Simulation summary

Compound & System & Theory & Remark & Result \\
\hline
M-phase (P21/c) Hf$_{0.5}$Zr$_{0.5}$O$_2$ (-111) film with 6 layers of metal ions and vacuum on both sides & Hf and Zr in alternate planes, bare, doped with 2 Y for Hf and 1 O vacancy per 44 Å² cell, dopants in the second cation layer & r2SCAN+rVV10 & not checked against measurements; includes a move of the O vacancy to the surface & mean CN_eff(Y) 6.65; average bond length around yttrium 2.268 Å; average Bader charge on the yttrium atoms 2.23 e; d$_{min}$(Y–Y) 3.38 Å; minimum distance between Y and the oxygen vacancy 4.64 Å; mean change of the bond vectors well away from the dopants 0.06 Å \\
M-phase (P21/c) HfO$_2$ (-111) film with 6 layers of metal ions and vacuum on both sides & bare, doped with 1 Y for Hf and 1 interstitial H per 44 Å² cell, dopants in the outermost cation layer & r2SCAN+rVV10 & not checked against measurements & mean CN_eff(Y) 5.8; average bond length around yttrium 2.272 Å; average Bader charge on the yttrium atoms 2.24 e; nearest Y–H separation 3.42 Å; mean change of the bond vectors well away from the dopants 0.00 Å \\